First-principles data

Compound & Symmetry & System & Method & Remark & Result \\
\hline
Ta$_{4}$TiC$_{5}$ & Immm & - & DFT (r2SCAN) & - & electronic density of states near the Fermi level (within about 0.2 eV) 0.283 states/eV per atom \\
RuCoCu$_{2}$Al$_{6}$ & P3m1 & (11$\bar{2}$0) slab, 8.2 Å film & DFT (PBEsol) & - & electronic density of states near the Fermi level (within about 0.2 eV) 0.489 states/eV per atom \\
Sc$_{3}$Ru$_{2}$Ir & - & (10$\bar{1}$0)-oriented slab, about 8 Å thick ({211} on the underlying cubic axes), with Pt for the outermost Ir & MS-PBEl & - & electronic density of states near the Fermi level (within about 0.2 eV) 0.550 states/eV per atom \\
TiGe$_{2}$ & - & (0001)-oriented slab, about 11 Å thick, with Hf for the outermost Ti & DFT (PBEsol) & - & electronic density of states near the Fermi level (within about 0.2 eV) 0.477 states/eV per atom \\
La$_{3}$Zn$_{2}$ & I4/mmm & - & DFT (PBEsol) & - & electronic density of states near the Fermi level (within about 0.2 eV) 1.030 states/eV per atom; arithmetic mean of the Voigt and Reuss shear moduli 22.60 GPa; isotropic Young's modulus in the Voigt–Reuss–Hill (VRH) scheme 56.23 GPa; elastic constant C$_{11}$ 64.18 GPa; elastic constant C$_{12}$ 28.69 GPa; elastic constant C$_{13}$ 25.44 GPa \\
Rh8Ni & I4/mmm & (110) surface, 11.3 Å film & hybrid DFT (HSE06) & - & electronic density of states near the Fermi level (within about 0.2 eV) 0.979 states/eV per atom \\
Zr$_{5}$VRu$_{4}$ & P4/mmm & (110) slab, 9.1 Å film & N12 & doubtful & electronic density of states near the Fermi level (within about 0.2 eV) 0.881 states/eV per atom; degree of spin polarisation around E$_{F}$ -1.00 %; largest on-site spin moment 0.862 μ_B \\
IrCo$_{2}$Pt & R$\bar{3}$m & (11$\bar{2}$0) slab, 7.9 Å film & SOGGA & - & electronic density of states near the Fermi level (within about 0.2 eV) 1.492 states/eV per atom; degree of spin polarisation around E$_{F}$ -34.54 %; largest on-site spin moment 1.975 μ_B \\
Ag$_{2}$Cu$_{7}$ & P$\bar{3}$1m & - & hybrid DFT (HSE06) & - & electronic density of states near the Fermi level (within about 0.2 eV) 0.217 states/eV per atom \\
Cu$_{8}$GaAl$_{2}$ & P$\bar{1}$ & (100) slab, 10.6 Å film & hybrid DFT (HSE06) & - & electronic density of states near the Fermi level (within about 0.2 eV) 0.265 states/eV per atom \\
Sc3SiTe2 & C2/m & (010) surface, 12.0 Å film & SG4 & - & electronic density of states near the Fermi level (within about 0.2 eV) 0.622 states/eV per atom \\
Hf$_{5}$MnRh$_{4}$ & P4/mmm & - & hybrid DFT (HSE06) & doubtful & electronic density of states near the Fermi level (within about 0.2 eV) 0.619 states/eV per atom \\